First-principles data

Crystal  Space group  Case  Theory  Remark  ¹¹⁵In isotropic hyperfine constant [MHz]  Axial hyperfine parameter b for indium-115 (with A∥ = a + 2b) [MHz]
bixbyite indium sesquioxide  Ia$\bar{3}$  $\mathrm{N_{O}}$–$\mathrm{N_{O}}$, charge +1, spin 1/2, about C2 symmetry, nucleus: In with 5 O at 2.17 to 2.20 Å and 1 N at 2.28 Å, 2.28 Å from the atom with the most spin, mean of 2 alike  r²SCAN on HSE06 geometries  rough, as it's sensitive to the k-mesh; the isotropic part lacks core polarization  -49.8  4.46